## low-density amorphous InGaZnO4 (5.53 g/cm³), In atom (bonded to 5 O; to 6 O without the defect; 2.23 Å from the defect) at an O vacancy (charge +2; the missing O was bonded to 3 In and 1 Zn; nearest metals In at 2.2 Å, In at 2.4 Å, In at 2.8 Å, In at 3.3 Å and Zn at 3.5 Å)
r²SCAN results
remark: such values missed their lab check, which had only other elements; a learned potential made the glass; includes a lasting rearrangement of the glass
¹¹⁵In nuclear quadrupole coupling constant (C_Q): 380 MHz
asymmetry ηQ of the quadrupole coupling tensor: 0.40